r2SCAN gives the (100) face of O5SnZr2 (space group P2_1/c) a γ_surf of 0.11 J/m². r²SCAN+rVV10 gives KAc2SbTe2 (space group P-3m1) a ΔEf of -1.67 eV per atom. r2SCAN gives Ge3Nd3Y2 (space group P6_3/mcm) a crystal density of 6.36 g/cm^3, an energy relative to the most stable decomposition products of 13 meV per atom and a DOS at EF of 0.65 per eV per atom. r²SCAN+rVV10 gives the (111) face of As2Co4GaGe (space group Pm) a γ_surf of 1.81 J/m². r2SCAN predicts that Ca7F48Ge7Pb2 (space group R3) has a crystal density of 3.53 g/cm^3, an energy relative to the most stable decomposition products of 35 meV per atom and an energy of cohesion of 4.54 eV per atom. r2SCAN gives LuPdSc (space group C2/m) a volume of 21.3 Å³/atom. HSE06+D3 gives PbSe5Sn2W (space group Pc) a magnetic moment per atom of 0.00 μB per atom. r²SCAN+rVV10 predicts that the (001) face of CdIn2S6Zr (space group I4_1/amd) has a γ_surf of 0.39 J/m². r²SCAN+rVV10 gives Ca7InKO42Sn6Te7 (space group P3) a B0 of 106 GPa. a calculation of effective masses (r²SCAN on HSE06's structure, without spin-orbit coupling) gives BeBCN3 (space group P63/m) a separation ΔE between the top valence band and the next lower band at the hole band edge of 0.00 eV. r²SCAN+rVV10 gives In2SiSe3 (space group P-1) a B0 of 19 GPa. r²SCAN+U gives O12Sr3V5 (space group Ia-3d) a magnetic moment per atom of 0.35 μB per atom. In experiments on GeN2Zn (orthorhombic, Pna21), the band gap is 3.3 eV. HSE06 gives GeN2Zn (space group Pca2_1) a calculated bandgap of 3.14 eV. r2SCAN gives BeP2Si (space group Pna2_1) a ΔEf of -0.44 eV per atom. r2SCAN predicts that WPt3 (space group Cm) has a volume of 15.2 Å³/atom. r2SCAN gives Ir3Pd2Ta (space group P4mm) an elastic shear modulus of 141 GPa and an elastic modulus of 361 GPa. HSEsol predicts that BaSr(CN2)2 (space group R-3m) has a magnetic moment per atom of 0.00 μB per atom. HSE06 predicts that BiGd17O27 (space group P3) has a calculated bandgap of 4.31 eV. r2SCAN gives FrMgSb (space group P6_3/mmc) an elastic shear modulus of 14 GPa and an elastic modulus of 34 GPa. When As2S5 (amorphous) is measured, the formation enthalpy is -146 kJ/mol (298.15 K). r²SCAN+rVV10 gives As2S5 (space group Fdd2) a ΔEf of -0.06 eV per atom. r2SCAN gives LuNi3 (space group P-4m2) a magnetic moment per atom of 0.18 μB per atom. r2SCAN predicts that CLuSc (space group F-43m) has a crystal density of 6.71 g/cm^3, an energy relative to the most stable decomposition products of 15 meV per atom, an energy of cohesion of 5.84 eV per atom and a DOS at EF of 0.59 per eV per atom. r²SCAN+rVV10 gives BrCsI5RbSn2 (space group Pmc2_1) a magnetic moment per atom of 0.00 μB per atom. r2SCAN gives O14Os3Sn4 (space group Pnnm) a largest local moment of 0.73 Bohr magnetons and a saturation magnetisation μ_0M_s of 0.00 T.